DFT results

splitting of chemisorbed Si2H6 into adsorbed SiH3SiH2 and a hydrogen adatom on Si-terminated NbSi2(10-12) was studied in rev-vdW-DF2 (remark: this method missed its lab check; it probably has a faster way to split), where its activation energy from the adsorbed reactant equals 0.00 eV and its transition-state energy referenced to the vapor-phase reactant equals -0.98 eV.

Within r²SCAN+rVV10//rev-vdW-DF2, NH* → H* + N* on NH-precovered Ru(0001) (5.9 NH/nm²) (1.02 nm² of surface per periodic cell) (remark: the same calculation in rev-vdW-DF2 missed its lab check on clean surfaces' barriers) is found to have an activation energy from the adsorbed reactant of 1.20 eV, a reverse reaction barrier with respect to separately adsorbed products of 1.32 eV and a transition-state energy relative to that on the clean surface, both referenced to the gas phase of 0.68 eV.

Within r²SCAN+rVV10//rev-vdW-DF2, SiI2CH2CHCH2* ⟶ SiICH2CHCH2* + I* at the Si-terminated (011) facet of IrSi (lattice constants b < a < c) (remark: the same calculation in rev-vdW-DF2 missed its lab check; the saddle has no imaginary mode on a rigid slab) is found to have an activation energy from the adsorbed reactant of 0.09 eV.

the reaction AlH(N(CH3)2)2* → Al(N(CH3)2)2* + H* on Al-terminated RuAl(100) was studied in optB88-vdW//rev-vdW-DF2 (remark: the same calculation in rev-vdW-DF2 missed its lab check), where its activation energy from the adsorbed reactant equals 1.22 eV and its transition-state energy referenced to the vapor-phase reactant equals -2.13 eV.

Within optB88-vdW//rev-vdW-DF2, Al(CH3)F(ads) → Al(CH3)(ads) + F(ads) on the Mo(321) surface (remark: the same calculation in rev-vdW-DF2 missed its lab check) is found to have an activation energy from the adsorbed reactant of 0.06 eV.

the decomposition of the MoH adsorbate to Mo and H adatoms on silicon-terminated Mo5Si3(110) was studied in optB88-vdW//rev-vdW-DF2 (remark: the same calculation in rev-vdW-DF2 missed its lab check; the saddle has no imaginary mode on a rigid slab; DFT didn't follow the whole path; the top lies below the separated reactants or products), where its activation energy from the adsorbed reactant equals 0.02 eV.

the dissociation of adsorbed CH3NH2 to adsorbed CH3 and NH2 on N-terminated ε-TaN(10-11) was studied in optB88-vdW//rev-vdW-DF2 (remark: the same calculation in rev-vdW-DF2 missed its lab check), where its activation energy from the adsorbed reactant equals 1.64 eV and its transition-state energy referenced to the vapor-phase reactant equals -0.30 eV.

Within optB88-vdW//rev-vdW-DF2, the reaction CH2C(OH)CHCO* → CH2C(O)CHCO* + H* on Rh(111) (remark: the same calculation in rev-vdW-DF2 missed its lab check) is found to have an activation energy from the adsorbed reactant of 0.61 eV and a transition-state energy referenced to the vapor-phase reactant of -2.32 eV.

Within rev-vdW-DF2, the reaction Mo(cyclo[CCHCHCHCHCH])(C6H6)* → Mo(C6H6)* + cyclo[CCHCHCHCHCH]* on Mo/N-terminated β-Mo2N(001) (remark: this method missed its lab check; a much lower path may exist) is found to have an activation energy from the adsorbed reactant of 1.77 eV.

Within optB88-vdW//rev-vdW-DF2, COOH(a) → CO2(a) + H(a) on the Si-terminated (111) face of TiSi2, Strukturbericht C54 (remark: the same calculation in rev-vdW-DF2 missed its lab check) is found to have an activation energy from the adsorbed reactant of 0.84 eV.

the splitting of adsorbed SiH2I2 into adsorbed SiHI2 and one hydrogen adatom on the silicon-terminated (10-11) plane of hexagonal MoSi2 was studied in RPBE//rev-vdW-DF2 (remark: the saddle is mainly another motion than the bond's breaking; further bonds break past the saddle; the reactant is unbound in this method, so this means little), where its activation energy from the adsorbed reactant equals 0.31 eV.

the reaction CCCCC* → CCCC* + C* on Ru/Si-terminated CsCl-type RuSi(110) was studied in r²SCAN+rVV10//rev-vdW-DF2 (remark: the same calculation in rev-vdW-DF2 missed its lab check), where its activation energy from the adsorbed reactant equals 1.68 eV.

Within RPBE//rev-vdW-DF2, AlClI3* → AlClI2* + I* on Al/Ir-terminated IrAl(110) (remark: a bond is so stretched that an adsorbate may be little more than its pieces; the saddle has no imaginary mode on a rigid slab; further bonds break past the saddle) is found to have an activation energy from the adsorbed reactant of 0.02 eV.

Within RPBE//rev-vdW-DF2, the reaction C2* → 2 C* on Si-terminated ZrSi2(021) (axes c < a < b) (remark: a much lower path may exist) is found to have an activation energy from the adsorbed reactant of 2.01 eV.

CH2CH* → CH2* + CH* on Ni(111) was studied in RPBE//rev-vdW-DF2, where its activation energy from the adsorbed reactant equals 0.88 eV.

Within RPBE//rev-vdW-DF2, Al(N(CH3)2)F2* → Al(N(CH3)2)F* + F* on the Al-terminated γ-TiAl(110) surface is found to have an activation energy from the adsorbed reactant of 0.63 eV and a transition-state energy referenced to the vapor-phase reactant of -0.98 eV.

HfCl2* → HfCl* + Cl* on Hf/N-terminated HfN(100) was studied in RPBE//rev-vdW-DF2, where its activation energy from the adsorbed reactant equals 1.25 eV.

the reaction IrF4* → IrF3* + F* on Ir(111) was studied in RPBE//rev-vdW-DF2, where its activation energy from the adsorbed reactant equals 0.32 eV.

CH3CCHCCH2* → CH3CCHCCH* + H* on Ni/Si-terminated NiSi(111) was studied in RPBE//rev-vdW-DF2, where its activation energy from the adsorbed reactant equals 0.97 eV.

Within RPBE//rev-vdW-DF2, the reaction AlCpCl* → Al(Cp)* + Cl* on Al-terminated Al3Ti(110) is found to have an activation energy from the adsorbed reactant of 0.17 eV.

the elementary step *Co(acac)2 → *Co(acac) + *acac on the Co(0001) facet (acac: acetylacetonate) was studied in RPBE//rev-vdW-DF2 (remark: it probably has a faster way to split; only an estimate, as no saddle converged; the reactant is unbound in this method, so this means little), where its activation energy from the adsorbed reactant equals 1.44 eV.

CH2C(CH)CH2_ads → CH2C(C)CH2_ads + H_ads on aluminum-terminated theta-phase CuAl2(001) was studied in optB88-vdW//rev-vdW-DF2 (remark: the same calculation in rev-vdW-DF2 missed its lab check; the surface itself rearranges), where its activation energy from the adsorbed reactant equals 1.66 eV.